DFT results

Formula  Space group  System  Theory  Remark  Lowest optical phonon at the zone centre (negative if imaginary) [cm⁻¹]
monoclinic C₁₀H₄F₃NO₂S  P2₁/c, #14  at 8 GPa  PET-OMat-S+D3(BJ) (machine-learned potential)  -  15.34
orthorhombic LaPtGa₂  Cmmm, #65  -  PET-OMat-S (machine-learned potential)  -  36.30
tetragonal IrCu₄Al₅  P4/mmm, #123  -  PBEsol  -  63.84
orthorhombic PrBiSe₃  Cmcm, #63  -  PET-OMat-S (machine-learned potential)  -  31.61
LiZrNO  Pmmn  -  PET-OMAD-S (machine-learned potential)  -  124.1
rhombohedral Hf₂V₃Co  R3̄m, #166  -  MACE-MPA-0 (machine-learned potential)  -  60.96
rhombohedral TlSiP  R3m, #160  -  PBEsol  -  29.27
SrPdSb3  I4mm  -  HSE06  -  43.33
orthorhombic CoPt₅  Cmmm, #65  -  PET-OMat-S (machine-learned potential)  -  91.69
hexagonal SiGe  P6̄m2, #187  +1.5% biaxial strain in the (10-10) plane, other dimensions held  PBEsol  -  61.58
monoclinic Fe₃Mn  P2/m, #10  -  BEEF-vdW  -  171.5
rhombohedral Zr₆CBi  R3̄, #148  -  SevenNet-0 (machine-learned potential)  -  58.15
trigonal TiVMoN₃  P3m1, #156  -  MACE-MPA-0 (machine-learned potential)  -  63.55
cubic Cd₂NF  Fd3̄m, #227  -  PET-MAD-S 1.6 (machine-learned potential)  -  -44.39
orthorhombic YInTi₂O₇  Imma, #74  -  HSE06  -  -113.5
trigonal Co₃Pd₂Pt₃  P3m1, #156  -  MACE-MPA-0 (machine-learned potential)  -  30.28
monoclinic RbMoO₃Cl  P2₁/m, #11  -  MACE-MPA-0 (machine-learned potential)  -  34.44
monoclinic Sr₂Ir  C2/m, #12  -  LDA  -  46.97
trigonal Ta₂VSiC₄  P3m1, #156  -  PET-OMAD-S (machine-learned potential)  -  67.85
tetragonal MnFe₂In₃  P4/mmm, #123  -  r²SCAN  not the ground state; doubtful: it relaxed to a cell whose proportions differ from the given one's by over 8%  60.03
cubic Ca₂Pd₆B  Fm3̄m, #225  -  PET-MAD-S 1.6 (machine-learned potential)  -  82.66
W4S2Se5Te  P3m1  -  GFN1-xTB (tight binding)  -  17.32
IrCoSi  P4/nmm  -  PBEsol  -  78.35
Hf5MoC4N2  C2/m  -  PET-OMat-S (machine-learned potential)  -  98.04